Calculated properties

Q: What does r2SCAN give for Fe6Ge6Sc (P6/mmm)?
A: The average Bader volume per Sc atom is 10.9 Å^3, the average Bader volume per Fe atom is 11.5 Å^3 and the average Bader volume per Ge atom is 16.6 Å^3.

Task: estimate the r2SCAN result for spinel trizirconium tetranitride.
Answer: average Bader volume per Zr atom 11.4 Å^3 and average Bader volume per N atom 15.3 Å^3

Task: estimate the r2SCAN result for ClO2SbSr (Cmcm).
Answer: average Bader volume per Sr atom 17.5 Å^3, average Bader volume per Sb atom 18.8 Å^3, average Bader volume per O atom 14.1 Å^3 and average Bader volume per Cl atom 29.5 Å^3

Q: What does r2SCAN+rVV10 give for Sc5MgSb6 (C2/m)?
A: The average Bader volume per Sc atom is 12.2 Å^3, the average Bader volume per Mg atom is 6.8 Å^3 and the average Bader volume per Sb atom is 39.4 Å^3.

Q: What does r2SCAN give for AsLaNiPdSb (P4/nmm)?
A: The average Bader volume per La atom is 21.6 Å^3, the average Bader volume per Ni atom is 13.6 Å^3, the average Bader volume per Pd atom is 20.0 Å^3, the average Bader volume per Sb atom is 24.3 Å^3 and the average Bader volume per As atom is 19.9 Å^3.

Task: estimate the r2SCAN result for GaNb4Ti10 (C2/m).
Answer: average Bader volume per Ti atom 14.1 Å^3, average Bader volume per Nb atom 24.1 Å^3 and average Bader volume per Ga atom 23.8 Å^3

Q: What does r2SCAN give for MnV4W (P2/m)?
A: The average Bader volume per V atom is 11.7 Å^3, the average Bader volume per W atom is 19.4 Å^3 and the average Bader volume per Mn atom is 15.3 Å^3.

Task: estimate the r2SCAN+rVV10 result for rock-salt YBi (Fm-3m).
Answer: average Bader volume per Y atom 17.5 Å^3 and average Bader volume per Bi atom 44.8 Å^3